{"formula": "SnGe₂ (tin germanide)", "sg": "No. 58", "xc": "PET-OMAD-S (machine-learned potential)", "remark": "doubtful: it relaxed to a cell whose proportions differ from the given one's by over 8%", "min. optical phonon freq. at Γ (imag. as negative) [cm-1]": -28.52}